crystal & symmetry & system & theory & remark & sum of Al atomic spin populations [electrons] & sum of H atomic spin populations [electrons] & sum of O atomic spin populations [electrons] \\
\hline
α-aluminium oxide & R-3c & pair made of a H interstitial and a H interstitial (H$_{\mathrm{i}}$–H$_{\mathrm{i}}$), -1 charge state, S = 1/2, symmetry close to C1 & r2SCAN on HSE06 geometries & this charge is never the stable one & 0.01 & 0.65 & 0.34 \\